Computed values

With DFT-PBE, we obtain for rhombohedral LiNaNbO6Ta (R3) (under uniaxial strain of +1.2% in the [0001] direction) a volume of 12.6 Å³ per atom.